DFT results

Task: estimate the r2SCAN result for the (Zr<sub>Al</sub>–S<sub>N</sub>) defect complex in AlN (lowest-energy configuration for each charge state) (remark: not checked against measurements).
Answer: lowest principal value of the force dipole tensor at defect charge q = 0 (positive when it dilates the crystal) 26.5 eV, middle principal value of the elastic dipole tensor P<sub>ij</sub> at q = 0 (positive = expands the crystal) 31.1 eV and maximum eigenvalue of the elastic dipole tensor P<sub>ij</sub> for q = 0 (positive = expansive) 31.1 eV

Task: estimate the DD-r2SCAN result for Li on Ga's site next to interstitial Li in wurtzite GaN (P63mc) (in its lowest form at each charge) (remark: not checked against measurements).
Answer: algebraically smallest eigenvalue of P<sub>ij</sub>, the elastic dipole tensor, in the +1 charge state with E<sub>F</sub> at the valence-band edge (positive if the crystal expands) 5.6 eV, intermediate principal value of the elastic dipole tensor (positive = expansive) for charge state +1, Fermi level at the VBM 11.1 eV and P<sub>1</sub> in the +1 charge state for E<sub>F</sub> = E<sub>v</sub> (elastic dipole principal values ordered P<sub>1</sub> ≥ P<sub>2</sub> ≥ P<sub>3</sub>, positive for dilatation of the crystal) 11.6 eV

Q: What does r2SCAN give for the (Y<sub>Zr</sub>–N<sub>O</sub>) defect complex in ordered Hf<sub>0.5</sub>Zr<sub>0.5</sub>O<sub>2</sub> (Pc) (ordered alloy, lowest-energy configuration for each charge state) (remark: not checked against measurements)?
A: The algebraically smallest eigenvalue of P<sub>ij</sub>, the elastic dipole tensor, in the +2 charge state with E<sub>F</sub> at the valence-band edge (positive if the crystal expands) is 10.0 eV, the intermediate principal value of the elastic dipole tensor (positive = expansive) for charge state +2, Fermi level at the VBM is 17.8 eV and the P<sub>1</sub> in the +2 charge state for E<sub>F</sub> = E<sub>v</sub> (elastic dipole principal values ordered P<sub>1</sub> ≥ P<sub>2</sub> ≥ P<sub>3</sub>, positive for dilatation of the crystal) is 20.2 eV.

Q: What does r2SCAN give for the (V<sub>Al</sub>–Cl<sub>O</sub>) defect complex in corundum (Al<sub>2</sub>O<sub>3</sub>) (lowest-energy configuration for each charge state) (remark: the spin is unsure; not checked against measurements)?
A: The lowest principal value of the force dipole tensor at defect charge q = 0 (positive when it dilates the crystal) is 6.6 eV, the middle principal value of the elastic dipole tensor P<sub>ij</sub> at q = 0 (positive = expands the crystal) is 7.4 eV and the maximum eigenvalue of the elastic dipole tensor P<sub>ij</sub> for q = 0 (positive = expansive) is 26.8 eV.